Within PBEsol, SnNa2GeCl6 (R3) (-1% uniaxial strain along [1-100]) is found to have a lowest optical phonon at the zone centre (negative if imaginary) of 46.59 cm⁻¹, a mean electronic relative permittivity of 3.626 and a long-wavelength refractive index (mean over directions) of 1.904.
CuBa2N2 (I4/mmm) was studied in r2SCAN, where its resistivity at 300 K equals 41 μΩ cm.
In2AgLiS4 (I-4) was studied in LAK, where its calculated band gap equals 2.1 eV.
Hg5CdTe6 (P3m1) was studied in PBEsol, where its lowest optical phonon at the zone centre (negative if imaginary) equals 14.89 cm⁻¹.
NiCoZrHf (Amm2) was studied in r2SCAN-L, where its density of states within about 0.2 eV of the Fermi level equals 0.826 states/eV per atom and its mean Fermi velocity equals 2.892 10⁵ m/s.
Ti2N (dititanium nitride) (P-3m1) (+2.4% shear strain between [11-20] and [1-100]) was studied in r2SCAN, where its calculated band gap equals 0.0 eV.
Within HISS, Ba4GeP (P4/mmm) is found to have a bulk modulus of 28 GPa.
Within rVV10, SeO2 (P42/mbc) (-2% biaxial strain in the (001) plane) (remark: without LO-TO splitting) is found to have a highest zone-center phonon of 868 cm-1.
GaInCo4Y4 (C2/m) was studied in MACE-MPA-0 (machine-learned potential), where its bulk modulus equals 82 GPa.
Within PBEsol, Ba2CaB2S6 (C2/m) is found to have a calculated band gap of 2.0 eV.
BeHgZnSe3 (Imm2) was studied in MS0, where its calculated band gap equals 1.1 eV.
Within BEEF-vdW, W2TaTi (F-43m) is found to have a density of states within about 0.2 eV of the Fermi level of 1.157 states/eV per atom, a mean Fermi velocity of 5.104 10⁵ m/s, a shear modulus (Hill average) of 78.75 GPa, a Young's modulus (Hill average) of 211.2 GPa, an elastic constant C11 of 322.2 GPa and an elastic constant C12 of 171.6 GPa.
AgFrF5 (C2/m) was studied in SOGGA11 (remark: doubtful: it relaxed to a cell whose proportions differ from the given one's by over 8%), where its density of states within about 0.2 eV of the Fermi level equals 0.124 states/eV per atom.
TaNi2P2 (P-3m1) was studied in r2SCAN+rVV10, where its volume equals 13 Å³/atom.
Within PBEsol, Hf4CN3 (Pm-3m) is found to have a resistivity at 300 K of 12 μΩ cm.
Co5Pt (Cmmm) was studied in PBEsol, where its magnetic moment equals 1.4 μB/atom.
Within HISS, PNO2F6 (Cmmm) (at 0.5 GPa) is found to have a calculated smallest direct gap of 6.577 eV.
gamma titanium monoaluminide (-2% uniaxial strain along [001]) was studied in LDA, where its lowest optical phonon at the zone centre (negative if imaginary) equals 283.3 cm⁻¹.
Within r2SCAN, BaTiF6 (Cmme) (remark: doubtful) is found to have an electron effective mass of 5.64 m_e.
In2Zr2N (R-3m) was studied in r2SCAN (remark: without LO-TO splitting), where its highest zone-center phonon equals 508 cm-1.
Al2GaPd2 (P-3m1) was studied in HSE06, where its calculated band gap equals 0.0 eV.
Within HSE06, Sr2CaZr3N6 (C2/m) is found to have a calculated band gap of 1.3 eV.
Within PBEsol, CuRhZr4 (Cmmm) is found to have an elastic Debye temperature of 325.9 K.
BiMgBaH (P4/nmm) was studied in HSE06, where its elastic constant C13 equals 21.76 GPa, its elastic constant C33 equals 30.28 GPa, its elastic constant C44 equals 27.98 GPa, its Poisson's ratio (Hill average) equals 0.214, its longitudinal speed of sound in a polycrystal equals 3.201 km/s and its transverse speed of sound in a polycrystal equals 1.930 km/s.